| compound | space group | system | theory | remark | result |
|---|---|---|---|---|---|
| reaction NH2* + NH* → NH3* + N* on N-terminated ε-TaN(10-11) | - | - | optB88-vdW//rev-vdW-DF2 | the same calculation in rev-vdW-DF2 missed its lab check | energy barrier measured from the isolated adsorbed reactants 1.48 eV |
| the gas-phase dissociative electron attachment e⁻ + MnOBr → MnBr + O⁻ | - | - | ωB97M-V//ωB97X-D3(BJ) | not checked against measurements; spin-contaminated | 0 K thermochemical threshold energy 2.57 eV |
| indium zinc oxide (amorphous, 1 In per 3 Zn) | - | Zn atom (bonded to 4 O at 1.94 to 2.08 Å), defect-free, quenched sample 1 | HSE06 on r2SCAN geometries | such values missed their lab check; a learned potential made the glass | nuclear quadrupole coupling constant C_Q of ⁶⁷Zn 30.2 MHz |
| amorphous HfO2 film surface with an areal OH density of 6.7/nm² | - | reaction [C4H9S]* + Hf(NEtMe)4 → NEtMe* + [C4H9S]Hf(NEtMe)3 (Hf(NEtMe)4 = tetrakis(ethylmethylamido)hafnium) at a full inhibitor layer of butanethiol (bound by BuSH + OH* → C4H9S* + H2O; 3.3 per nm²), 1.19 nm² cell | r2SCAN+rVV10 | not checked against measurements; one patch of a glass that a learned potential made | reaction energy with the products still adsorbed, referenced to the separated reactants -0.46 eV; reaction energy from the separated reactants to the separated products 0.13 eV |
| hydroxylated α-Al2O3(0001), with 15.3 bridging OH per nm² | - | surface Al atom (bonded to 6 O, and to Al of the adsorbate; 3.1 Å below the adsorbate-free surface's top heavy atom) beside the adsorbed product of the step O-H* + (O)2AlCl* → (O)3Al* + HCl (earlier: AlCl3 monomer binds at O-H and loses Cl as HCl, then the grafted group loses Cl as HCl to another O-H), coverage 0.73 per nm² | PBEsol ΔSCF on r2SCAN+rVV10 geometries | its lab check passed, but had no case like this; the product may have lower forms | binding energy offset of the aluminum 2p3/2 photoemission peak from the substrate's own peak 0.10 eV |
| missing silicon atom near the interface of pseudomorphic Si0.5Ge0.5 on Si(001) | - | 2.0 Å into the Si from interface 1, at a site bonded to 4 Si | HSE06 | one site in one model; a metastable level; a nearby site is lower; a lower state of another sort isn't counted; this method missed its lab check; includes rebonding | vertical trap level above EV of Si0.5Ge0.5, charge state -1 → -2 0.73 eV; energy gained by relaxing the defect in charge state -2 from the geometry of charge state -1 0.54 eV; vertical trap level above EV of Si0.5Ge0.5, charge state -2 → -1 0.20 eV; energy gained by relaxing the defect in charge state -1 from the geometry of charge state -2 -0.01 eV; offset ΔQ of the potential energy minima in the configuration coordinate diagram, -1/-2 9.7 amu^½ Å |
| the aqueous reaction HF + Sn(OH)3(OSnF(OH)2) → SnF2(OH)2 + Sn(OH)4 | - | undissociated molecules at 1 mol/L in pure water, no explicit solvent | LC-ωPBE-D3(BJ)/SMD//B3LYP-D4 | checked against only a few measurements; the continuum hydrates HF too weakly | ΔrG(25 °C) -27.4 kJ/mol |
| diamond (carbon) | - | complex of a monovacancy and a substitutional N impurity, charge -1, spin 1, about C3v symmetry, nucleus: N with 3 C at 1.47 Å, part of the defect, 2.74 Å from the atom with the most spin | HSE06 | - | smallest-magnitude principal value of the ¹⁴N hyperfine tensor -2.52 MHz; principal component of A(¹⁴N) with the second-largest magnitude -2.85 MHz; A(¹⁴N) principal value (largest in magnitude) -2.85 MHz; core spin-polarisation contribution to the ¹⁴N Fermi contact term -0.05 MHz |
| single Au adatom on one-layer WS2 | - | unreacted with the surface | r2SCAN+rVV10 | this method missed its lab check | atomic binding energy to the surface, referenced to the atom in vacuum (positive if bound) 0.96 eV |
| amorphous InGaZnO4 of low density (4.75 g/cm³) | - | H atom (neighbours Ga at 1.60 Å (which has 3 O), In at 2.23 Å (4 O); nearest O at 2.79 and 2.89 Å) at an O vacancy holding one H (charge -1; as H on metal; the missing O was bonded to 2 In and 1 Ga; nearest metals Ga at 1.8 Å, In at 2.2 Å, Zn at 2.7 Å, Ga at 3.0 Å and In at 3.2 Å) | HSE06 on r2SCAN geometries | such values missed their lab check, which had only other elements; a learned potential made the glass; it may ionize in a larger cell; metals trap two of the electrons, and in HSE06 such forms are almost never as stable as charge +1 | ²H quadrupole coupling constant C_Q 0.077 MHz; electric field gradient asymmetry parameter 0.11 |
| beta-gallium oxide | - | substitutional Se on the O site, threefold (two octahedral Ga neighbors) O site, neutral, 1e20 defects/cm³ | HSE06 (partly with r2SCAN force constants) + T-matrix and Boltzmann transport | the same calculation in r2SCAN missed its lab check | average inverse relaxation time for phonon-defect scattering at 1.5 THz (mass term only) 0.38 ns⁻¹; average inverse relaxation time for phonon-defect scattering at 2 THz (mass term only) 1.7 ns⁻¹; average inverse relaxation time for phonon-defect scattering at 3 THz (mass term only) 18 ns⁻¹; average inverse relaxation time for phonon-defect scattering at 4 THz (mass term only) 26 ns⁻¹; average inverse relaxation time for phonon-defect scattering at 6 THz (mass term only) 28 ns⁻¹ |
| amorphous SiO2 film surface with an areal OH density of 4.1/nm² | - | reaction [C4H10O2Si]H* + Ru(EtCp)2 → [C4H10O2Si]Ru(EtCp)* + EtCpH (Ru(EtCp)2 = bis(ethylcyclopentadienyl)ruthenium) at a full inhibitor layer of butyltrihydroxysilane (bound by Si(nBu)(OH)3 + H* → SiC4H11O2* + H2O; 2.8 per nm²), less one molecule per cell,, 1.45 nm² cell | r2SCAN+rVV10 | not checked against measurements; one patch of a glass that a learned potential made; the separated products may be too high; the slab has a lower form | reaction energy from the separated reactants to the separated products 1.80 eV |
| cubic gallium arsenide | - | interstitial C, charge +1, spin 1/2, about C2v symmetry, nucleus: Ga with 4 As at 2.44 to 2.45 Å, 6.21 Å from the atom with the most spin, mean of 2 alike | r2SCAN on HSE06 geometries | - | integrated spin magnetization in the atom's Voronoi volume 0.001 electrons |
| Pbcn ZrO2 (100) slab in vacuum (6 cation layers) | - | indexed on a 5.0 × 5.6 × 5.2 Å cell, with 2 H2O taken up on each face per 29 Å² cell | HSE06 on r2SCAN+rVV10 geometries | not checked against measurements; the Pbcn crystal isn't quite a minimum | formation energy relative to monoclinic P21/c bulk and gas-phase H2O at 0 K 118.1 meV per cation |
| amorphous In-Zn oxide (In:Zn = 1:1) | - | Zn atom (bonded to 4 O; 3.89 Å from the defect) at an O vacancy holding two H (charge 0; as two H on metals; the missing O was bonded to 2 In and 1 Zn; nearest metals Zn at 1.9 Å, In at 2.0 Å, In at 2.1 Å, In at 3.1 Å and In at 3.4 Å) | r²SCAN | not checked against measurements; a learned potential made the glass; includes a lasting rearrangement of the glass; with the core hole its sign may differ | initial-state contribution to the Zn 1s binding energy shift from the average over Zn atoms in the defect-free film 0.22 eV; initial-state contribution to the Zn 1s binding energy shift, referenced to the same atom with no defect present 0.00 eV |
| NiSi | Pnma | H migration by the interstitial mechanism, at the highest saddle for diffusion along [010], H next to 2 Ni and 1 Si | r²SCAN | - | H Bader charge -0.38 e; V_Bader(H) 3.6 Å3 |
| gas-phase dissociation TiMeF3 → TiMeF2 + F | - | - | r2SCAN-D4//ωB97X-D3(BJ) | not checked against measurements | D_0 6.29 eV |
| aqueous SiH(GeH3)2-GeH3 + HF2⁻ reaction (Si–Ge cleavage, SiGe cluster model) | - | 3 further explicit waters, etchant at 1 mol/L, associative path | ωB97M-V/SMD//B3LYP-D4 | this method missed its lab check | ΔG(TS4) vs. separated reactants (2 H transfers, 25 °C) 88.4 kJ/mol; relative Gibbs energy of the post-reaction complex (25 °C, separated reactants as zero) -38.4 kJ/mol |
| second intermediate for Si-N bond breaking in wet etching of silicon nitride by aqueous H2PO4⁻ (cluster model Si(NH2)2(OH)-NHSiH3) | - | 3 further explicit waters, etchant at 1 mol/L, associative path; at this point: adduct | B3LYP-D4/C-PCM | - | Si(central)–N(leaving) bond length 2.006 angstrom |
| lanthanum–mercury neutral-atom pair in isolation | - | lowest electronic state found, spin-unrestricted | scalar-relativistic r2SCAN | - | expectation value of S² at a separation of 0.9 Å 3.76; expectation value of S² at a separation of 1 Å 1.76; expectation value of S² at a separation of 1.1 Å 0.76; expectation value of S² at a separation of 1.2 Å 0.76; expectation value of S² at a separation of 1.3 Å 0.76; expectation value of S² at a separation of 1.4 Å 0.76 |
| Si0.5Ge0.5(100)-(2×1), with one H on each dimer atom, then modified (added HCl: 1.6 per nm²) | - | recoil ejection of SiH2 from the surface, kick along the outward normal to the group SiH2 as a whole, which has 1 Si-Si and 1 Si-Ge bonds to the surface and whose Si lies 1.87 Å below the highest atom, 1.22 nm² cell at 0 K, one trajectory after a recoil of 5.673 eV | r2SCAN molecular dynamics | - | Δz of SiH2 at 182.15 fs 3.51 angstrom |
| ZrSi2-type hafnium digermanide | - | r2SCAN structure, axes c < a < b | LAK | - | ballistic-limit conductance per cross-sectional area, current crossing the (001) plane 0.429 ×10¹⁵ S/m²; ballistic-limit conductance per cross-sectional area, current crossing the (100) plane 0.388 ×10¹⁵ S/m²; ballistic-limit conductance per cross-sectional area, current crossing the (010) plane 0.209 ×10¹⁵ S/m²; ballistic-limit conductance per cross-sectional area, current crossing the (110) plane 0.382 ×10¹⁵ S/m²; ballistic-limit conductance per cross-sectional area, current crossing the (101) plane 0.393 ×10¹⁵ S/m²; ballistic-limit conductance per cross-sectional area, current crossing the (011) plane 0.421 ×10¹⁵ S/m² |
| ordered Hf0.5Zr0.5O2 | #4 | substitutional W on the Zr site, an ordered alloy | DD-RSH-CAM | - | closest tungsten–oxygen distance, charge state +2 1.80 angstrom; W off-site displacement, q = +2 0.04 angstrom; closest tungsten–oxygen distance, charge state +1 1.92 angstrom; W off-site displacement, q = +1 0.04 angstrom; closest tungsten–oxygen distance, charge state 0 2.03 angstrom; W off-site displacement, q = 0 0.05 angstrom |
| hafnium silicate | #141 | substitutional Mo on the Hf site, with the pure elements as reservoirs | r2SCAN with HSE06 band edges | not checked against measurements | formation energy with the Fermi level at midgap 7.04 eV; lowest-formation-energy charge state at midgap 0.00 e |